PET-OMAD-S (machine-learned potential) run on TaWMo2 (Fm-3m) finished: enthalpy of formation = -0.12 eV per atom
PBEsol run on Cd3SnTe4 (P4/mmm) finished: enthalpy of formation = -0.27 eV per atom
LDA run on ZrVC2 (P4/mmm) finished: enthalpy of formation = -0.49 eV per atom
PBEsol run on CaAl2Si2-type BaMg2As2 (P-3m1) finished: enthalpy of formation = -0.95 eV per atom
PET-OMAD-S (machine-learned potential) run on In3BP4 (P-43m) finished: enthalpy of formation = -0.08 eV per atom
PBEsol run on VTaNbC3 (I4mm) finished: enthalpy of formation = -0.57 eV per atom
LDA run on AgNi2Sn (Fm-3m) finished: enthalpy of formation = -0.10 eV per atom
r2SCAN run on LiCu3 (Pm-3m) (remark: doubtful: it includes the strain energy of another functional's geometry) finished: enthalpy of formation = 0.00 eV per atom